DFT results

1. Sb<sub>4</sub>As<sub>3</sub>Br<sub>3</sub> (space group C2/m), 2D form, 2 ML: LDA electron work function 5.11 eV
2. Sc<sub>4</sub>InN<sub>5</sub> (space group I4/m), tin-for-indium substitution (SnIn), 1 of 4 replaced: rev-vdW-DF2 calculated widest gap in the density of states around E<sub>F</sub> 0.866 eV, calculated gap between the highest occupied and lowest unoccupied levels 0.000 eV
3. Al2GaInO6 (space group R3, No. 146), neutral O monovacancy (4-fold site), 40-atom supercell, referenced to the pure elements: PBEsol+D3 (remark: doubtful: it includes the strain energy of another functional's geometry) energy of formation 4.82 eV
4. CsLi<sub>2</sub>Cl<sub>3</sub>(110) surface (space group Cmcm), 14.6 Å thick layer: MS2 VBM depth below vacuum 7.19 eV
5. HfZr<sub>2</sub>S<sub>6</sub>(11-20) surface (space group P-3m1), 4.7 Å thick layer: PBE (remark: doubtful: it includes the strain energy of another functional's geometry) specific surface energy -0.05 J m⁻²
6. Cu<sub>3</sub>Se<sub>2</sub>(100) surface (space group P-42<sub>1</sub>m), 6.2 Å thick layer: vdW-DF-C09 (remark: doubtful: it includes the strain energy of another functional's geometry) specific surface energy 1.40 J m⁻²
7. Zr2NC (space group R-3m), (11-20) surface, 8.2 Å film: PBEsol specific surface energy 3.18 J m⁻²
8. MoW<sub>3</sub>Te<sub>8</sub> (space group Pm): LDA DOS within ~0.4 eV of E<sub>F</sub> 0.305 states/eV per atom
9. MgZnO2 (space group R3m), Li substituting for Mg, under +0.8% of biaxial strain in the (0001) plane ({111} on the underlying cubic axes), 25% Li: PBE total magnetic moment per cell 0.903 μB, maximum local spin moment 0.218 μB
10. CsRbH<sub>2</sub> (space group R-3m): revTPSS (remark: doubtful) hole conductivity effective mass (directional harmonic mean) 0.793 m0
11. Hf<sub>3</sub>ZrN<sub>4</sub> (space group R-3m): PET-MAD-S 1.6 (machine-learned potential) (remark: without LO-TO splitting) highest-frequency Γ mode without LO–TO splitting 517 cm⁻¹
12. ZnLa<sub>2</sub>P<sub>2</sub>Te (space group P-6m2): PET-OMat-S+D3(BJ) (machine-learned potential) volume 32.4 Å³/atom
13. GaBNP(11-20) surface (space group R3m), 8.0 Å thick layer: PBE+D4 electron affinity 4.31 eV
14. Na<sub>2</sub>MnCl<sub>4</sub> (space group Pbam): r²SCAN maximum local spin moment 4.445 μB
15. LiBiCl<sub>4</sub> (space group C2/m): HSE06@PBE calculated energy gap 3.74 eV
16. tetragonal BaO2 (space group I4/mmm), K substituting for Ba, 1 in 8: r²SCAN total magnetic moment per cell 1 μB, maximum local spin moment 0.076 μB
17. CoCu2 (space group I4/mmm), (001) surface, 16.8 Å film: PBE magnetization M 0.55 μB per atom
18. ScCu2InO4 (space group C2/m): LDA Debye temperature from elastic constants 381.5 K
19. Li2AgSn (space group Fm-3m), Cd substituting for Sn, 1 in 8: MACE-MPA-0 (machine-learned potential) energy of substitution 0.31 eV
20. SrMg<sub>3</sub> (space group P6<sub>3</sub>/mmc): PBE+D3(BJ) (remark: doubtful: it includes the strain energy of another functional's geometry) ΔE<sub>f</sub> 0.00 eV atom⁻¹
21. Ru<sub>2</sub>IrCo(100) surface (space group I4/mmm), 5.6 Å thick layer: PBE specific surface energy 2.93 J m⁻²
22. SnSi<sub>3</sub>C<sub>4</sub> (space group P3m1), neutral tin antisite on the silicon site (SnSi) (site 1 of 3), 32-atom supercell, elemental reference states: PBEsol energy of formation 2.45 eV
23. Ir, neutral nitrogen interstitial defect (N<sub>i</sub>), 27 atoms per supercell: PBE DOS within ~0.4 eV of E<sub>F</sub> 0.892 states/eV per atom
24. hübnerite (manganese tungsten oxide), (001) surface plane, 5.0 Å thick film: PBEsol maximum local spin moment 4.323 μB
25. AlBN<sub>2</sub>, (010)-oriented film, ≈10-Å-thick layer with the outermost Al substituted by In, indices in the ordered crystal's lattice basis: r²SCAN DOS within ~0.2 eV of E<sub>F</sub> 0.214 states/eV per atom
26. chalcopyrite MgSiAs<sub>2</sub> (space group I-42d), neutral magnesium antisite on the silicon site (MgSi), 32 atoms per supercell: BLYP (remark: doubtful: the moment doesn't fit the electron count, so bands are partly filled on this k-mesh) total magnetic moment per cell 1.16 μB, maximum local spin moment 0.132 μB
27. In4TeS3, sheet: HSE06 (remark: doubtful) electron affinity 3.99 eV
28. 3R-ZrCl<sub>2</sub> (space group R3m), 2D form, 1-layer: PBE+D3(BJ) ΔE<sub>f</sub> -1.78 eV atom⁻¹
29. Al<sub>6</sub>P<sub>5</sub>As (space group P3m1), neutral phosphorus vacancy (VP) (site 2 of 5), 36 atoms per supercell: PBE (remark: doubtful) total magnetic moment per cell 1 μB
30. AuIn<sub>2</sub> (space group P4/nmm): PBEsol DOS within ~0.2 eV of E<sub>F</sub> 0.389 states/eV per atom
31. CdZnS<sub>2</sub> (space group P3m1): HSE06@PBE calculated widest gap in the density of states around E<sub>F</sub> 2.216 eV, calculated gap between the highest occupied and lowest unoccupied levels 2.216 eV
32. Ruddlesden–Popper K<sub>2</sub>NiF<sub>4</sub>, copper-for-nickel substitution (CuNi), 1 of 4 replaced: PBE unit-cell parameter a 4.105 Å, unit-cell edge length c 13.12 Å, average distance from the dopant site to its 6 nearest neighbors 2.063 Å, relative change in volume per atom 1.081 %